Q: What does DFT-r2SCAN give for cesium silver copper fluoride (Cs₂AgCuF₆) [I4/mmm, no. 139]?
A: The total magnetic moment per atom is 0.00 μ_B/atom.

Q: What does DFT-r2SCAN give for Ru-99 Mossbauer data on lanthanum iron ruthenium germanide (LaFeRuGe₂) [I-4m2, no. 119]?
A: The isomer shift at Ru nuclei with respect to a metallic Ru absorber is -0.43 mm/s, the electric quadrupole interaction parameter eQV_zz for ruthenium is -0.12 mm/s, the Ru-site Vzz is -1.58 ×10²¹ V/m² and the asymmetry parameter of the electric field gradient at Ru is 0.26.

Q: What does DFT-r2SCAN give for La3Mg2Al [P-3m1]?
A: The bulk modulus K is 38 GPa.

Q: What does DFT-r2SCAN give for Sr2Rh3CuZn4 [P-4m2]?
A: The R at λ = 450 nm is 52 %, the R at λ = 550 nm is 57 %, the R at λ = 633 nm is 59 % and the R at λ = 650 nm is 59 %.

Q: What does DFT-r2SCAN give for indium tin sulfide (In₂SnS₄) [Pnma, no. 62]?
A: The Sn-site Vzz is -11.7 ×10²¹ V/m² and the asymmetry parameter of the electric field gradient at Sn is 0.83.

Task: estimate the DFT-HSE06 result for Sr₃Sc₂Si₃O₁₂ [Ia-3d, no. 230].
Answer: calculated lowest direct bandgap 5.51 eV and calculated fundamental gap including spin–orbit effects 5.51 eV

Q: What does DFT-r2SCAN give for LaFeBN [P4/nmm, no. 129]?
A: The logarithmic volume derivative of the magnetic moment is 1.30 and the bulk modulus B is 142 GPa.

Q: What does r2SCAN+rVV10 give for Sr₃GeS₄ [Pmn2₁, no. 31]?
A: The conduction-band effective mass is 0.40 mₑ.